Within HSE06@PBE, Ge2As2Te5 [P-3m1, trigonal] (biaxially strained by -0.8% in the (0001) plane) is found to have a calculated band gap of 0.50 eV.